Simulation summary

## Zn₂CdMgS₄ in P-42m, +1% biaxial strain in the (001) plane
LDA results
lowest optical phonon frequency at Γ (imaginary shown as negative): 67.73 cm⁻¹